DFT results

Q: What does r2SCAN+rVV10 give for SnAg2TeS2 in Cmc21, #36?
A: The elastic constant (C11) is 66.7 GPa, the elastic constant (C12) is 40.2 GPa, the elastic constant (C13) is 42.3 GPa, the elastic constant (C22) is 64.0 GPa, the elastic constant (C23) is 42.9 GPa and the elastic constant (C33) is 82.8 GPa.

Task: estimate the r2SCAN result for Sr10Al2ClF25 in Fd-3m.
Answer: elastic constant (C11) 127 GPa, elastic constant (C12) 49.2 GPa and elastic constant (C44) 36.1 GPa

Task: estimate the r2SCAN result for Ca2NF in Fd-3m, #227.
Answer: elastic constant (C11) 128 GPa, elastic constant (C12) 50.5 GPa and elastic constant (C44) 58.8 GPa

Task: estimate the r2SCAN+rVV10 result for C28H26Cu2N6S4 in P-1, #2.
Answer: elastic constant (C44) 6.3 GPa, elastic constant (C55) 8.1 GPa, elastic constant (C66) 8.4 GPa, elastic constant (C14) -1.7 GPa, elastic constant (C15) 0.9 GPa and elastic constant (C16) 1.6 GPa